Task: estimate the r2SCAN+rVV10 result for ScY₆Te₈ (space group Fm3̄m, no. 225).
Answer: Im ε_inter at ħω = 0.5 eV 14, Im ε_inter at ħω = 0.75 eV 5.6, Im ε_inter at ħω = 1 eV 2.4, Im ε_inter at ħω = 1.25 eV 1.8, Im ε_inter at ħω = 1.5 eV 2.3 and Im ε_inter at ħω = 2 eV 2.2

Q: What does r²SCAN give for Zn₈Au₃La₃ (space group Immm, no. 71)?
A: The Im ε_inter at ħω = 3 eV is 9.4 and the Im ε_inter at ħω = 5 eV is 7.0.

Task: estimate the r²SCAN result for RuTa₅ (space group C2/m, no. 12).
Answer: Im ε_inter at ħω = 0.5 eV 64, Im ε_inter at ħω = 0.75 eV 35, Im ε_inter at ħω = 1 eV 33, Im ε_inter at ħω = 1.25 eV 33, Im ε_inter at ħω = 1.5 eV 31 and Im ε_inter at ħω = 2 eV 27

Task: estimate the r²SCAN result for Ga₄Zn₂Sc₃ (space group C2/m, no. 12).
Answer: Im ε_inter at ħω = 0.5 eV 32, Im ε_inter at ħω = 0.75 eV 26, Im ε_inter at ħω = 1 eV 21, Im ε_inter at ħω = 1.25 eV 20, Im ε_inter at ħω = 1.5 eV 19 and Im ε_inter at ħω = 2 eV 18

Q: What does r2SCAN+rVV10 give for Zr₂Y₃Sb₃ (space group P6₃/mcm, no. 193)?
A: The Im ε_inter at ħω = 3 eV is 10 and the Im ε_inter at ħω = 5 eV is 11.

Task: estimate the r²SCAN result for AuSn3P2 (space group I4/mmm).
Answer: Im ε_inter at ħω = 0.5 eV 59, Im ε_inter at ħω = 0.75 eV 49, Im ε_inter at ħω = 1 eV 42, Im ε_inter at ħω = 1.25 eV 49, Im ε_inter at ħω = 1.5 eV 47 and Im ε_inter at ħω = 2 eV 29

Q: What does r²SCAN give for Au₂Ni₃La (space group P6/mmm, no. 191)?
A: The Im ε_inter at ħω = 0.5 eV is 52, the Im ε_inter at ħω = 0.75 eV is 61, the Im ε_inter at ħω = 1 eV is 43, the Im ε_inter at ħω = 1.25 eV is 35, the Im ε_inter at ħω = 1.5 eV is 25 and the Im ε_inter at ħω = 2 eV is 21.

Q: What does r²SCAN give for AuPd₅P₂ (space group Immm, no. 71)?
A: The Im ε_inter at ħω = 0.5 eV is 82, the Im ε_inter at ħω = 0.75 eV is 50, the Im ε_inter at ħω = 1 eV is 37, the Im ε_inter at ħω = 1.25 eV is 32, the Im ε_inter at ħω = 1.5 eV is 25 and the Im ε_inter at ħω = 2 eV is 13.

Q: What does r²SCAN give for Sn₂Au₂Ni₃ (space group R3̄m, no. 166)?
A: The Im ε_inter at ħω = 3 eV is 13 and the Im ε_inter at ħω = 5 eV is 9.5.

Q: What does r²SCAN give for NiScBC (space group P4/nmm, no. 129)?
A: The Im ε_inter at ħω = 3 eV is 12 and the Im ε_inter at ħω = 5 eV is 7.6.

Q: What does r²SCAN give for CuPd₂La (space group Pnma, no. 62)?
A: The Im ε_inter at ħω = 0.5 eV is 63, the Im ε_inter at ħω = 0.75 eV is 37, the Im ε_inter at ħω = 1 eV is 27, the Im ε_inter at ħω = 1.25 eV is 24, the Im ε_inter at ħω = 1.5 eV is 21 and the Im ε_inter at ħω = 2 eV is 18.

Q: What does r²SCAN give for Zn₄AuCu₄ (space group I4/mmm, no. 139)?
A: The Im ε_inter at ħω = 0.5 eV is 58, the Im ε_inter at ħω = 0.75 eV is 24, the Im ε_inter at ħω = 1 eV is 11, the Im ε_inter at ħω = 1.25 eV is 6.6, the Im ε_inter at ħω = 1.5 eV is 3.7 and the Im ε_inter at ħω = 2 eV is 4.5.

Q: What does r²SCAN give for Sc6IrCu2 (space group Immm)?
A: The Im ε_inter at ħω = 3 eV is 10 and the Im ε_inter at ħω = 5 eV is 7.5.

Task: estimate the r²SCAN result for ordered VW₂.₅Mo₂.₅ (space group C2/m, no. 12).
Answer: Im ε_inter at ħω = 3 eV 23 and Im ε_inter at ħω = 5 eV 23

Q: What does r²SCAN give for Pd₂LaSi (space group Cmcm, no. 63)?
A: The Im ε_inter at ħω = 0.5 eV is 44, the Im ε_inter at ħω = 0.75 eV is 39, the Im ε_inter at ħω = 1 eV is 32, the Im ε_inter at ħω = 1.25 eV is 24, the Im ε_inter at ħω = 1.5 eV is 16 and the Im ε_inter at ħω = 2 eV is 12.

Task: estimate the r²SCAN result for Sn₆MgCa (space group P4/mmm, no. 123).
Answer: Im ε_inter at ħω = 3 eV 8.7 and Im ε_inter at ħω = 5 eV 3.2